Computed values

Q: What does HSE06+SOC give for holes in Ba3Sc4O9 [R-3m]?
A: The maximum S²σ/τ at 300 K for abs(S) ≥ 100 μV/K is 4.8 ×10¹⁰ W/(m K² s).

Task: estimate the HSE06+SOC result for NbRhGe [F-43m].
Answer: undoped electrical conductivity over relaxation time at 900 K 0.0051 ×10¹⁸ per Ω m s

Task: estimate the DFT (r2SCAN) result for Sc7In3N2 [Cmmm].
Answer: phonon free energy Fph(50 K) 42 meV/atom, phonon free energy Fph(100 K) 40 meV/atom, phonon free energy Fph(200 K) 25 meV/atom, phonon free energy Fph(298 K) 2 meV/atom, phonon free energy Fph(600 K) -113 meV/atom and phonon free energy Fph(1000 K) -323 meV/atom

Task: estimate the DFT (r2SCAN) result for CuPS3 [P42/mnm] (at 300 K).
Answer: 100 × F_cubic/F_harmonic at classical thermal displacements 19, four-phonon scattering as a percentage of all scattering of heat-carrying phonons 15 and percentage of lattice thermal conductivity from wave-like tunnelling 4